crystal; space group; method; remark; net magnetic moment μ [μB per atom]
TaNbSi2N6; P21/c, monoclinic; DFT-r2SCAN; -; 0.00
AuAl2TiS5; C2/m, monoclinic; r2SCAN+rVV10; the magnetic order is undecided; 0.11
AlSiCN; P3m1; DFT-r2SCAN; -; 0.00
GeBPO5; Pmmn, orthorhombic; r2SCAN+rVV10; -; 0.00
Sc3FeRu4; P4/mmm, tetragonal; DFT-r2SCAN; -; 0.00
MgCoS2; P21/c; r2SCAN+rVV10; -; 0.00
Sc2ZrFe4Ru2Sb3; I4/mmm, tetragonal; DFT-PBEsol; -; 0.00
Pd3AgAuZn4Al; P4mm, tetragonal; r2SCAN+rVV10; -; 0.00
YMg3AsP2; C2/m, monoclinic; r2SCAN+rVV10; -; 0.00
MnFe3Si4; R3, rhombohedral; DFT-r2SCAN; -; 0.65
NiPd3Cu2; P4/mmm, tetragonal; DFT-PBEsol; the magnetic order is undecided; 0.20
GeTaO4; Fmm2; DFT-r2SCAN; -; 0.00
Ba5Mn3Os2O15; R-3m, rhombohedral; r2SCAN+U; -; 0.28
Sr5Sn2Ge; I4/mmm; DFT-r2SCAN; the magnetic order is undecided; 0.05
KNaBi4V2O12; P1, triclinic; r2SCAN+rVV10; -; 0.00
NaInSnO4; Pnma; DFT-HSE06; -; 0.00
Ta3O4N; P-3c1, trigonal; DFT-r2SCAN; -; 0.00
MgGeBi2; I-42d, tetragonal; r2SCAN+rVV10; -; 0.00
GaGeF7; Imma; r2SCAN+rVV10; -; 0.00
Nb3In6Si; P-6m2, hexagonal; DFT-r2SCAN; -; 0.00
HfSe; P-6m2, hexagonal; DFT-r2SCAN; -; 0.00
MgZrO3; R3c, rhombohedral; r2SCAN+U; -; 0.00
Mg3Fe9O16; I-42d; r2SCAN+U; -; 1.29
TaOI2Br; Cm, monoclinic; r2SCAN+rVV10; -; 0.00
Mn2Au3Si; P63/mmc, hexagonal; DFT-r2SCAN; -; 0.00
Nb2Cr4C3; Amm2, orthorhombic; DFT-r2SCAN; -; 0.00
Li6MnO4; Pnma, orthorhombic; r2SCAN+U; -; 0.00
WOI2; Cmce, orthorhombic; r2SCAN+rVV10; -; 0.00
Sc2ZrTaN5; P-1; DFT-r2SCAN; -; 0.00
TiMo2In; P42/mmc, tetragonal; DFT-r2SCAN; -; 0.00
ZnIn2P2Te; Imm2, orthorhombic; r2SCAN+rVV10; -; 0.00
TiSeF8; P21, monoclinic; r2SCAN+rVV10; -; 0.00